Formula & Space group & System & Functional & Result \\
\hline
Nb2NiPt & P2/m & 4 + 4 superlattice & DFT-r2SCAN & average distance from Pt to its 12 nearest neighbors 2.814 Å; average distance from Ni to its 12 nearest neighbors 2.734 Å \\
Nb2Pd3Pt3 & Pmmn & 2 + 2 superlattice & DFT-r2SCAN & average distance from Pt to its 12 nearest neighbors 2.800 Å \\
MoPdPt & Cmmm & 1 + 1 superlattice & DFT-r2SCAN & average distance from Pt to its 12 nearest neighbors 2.789 Å \\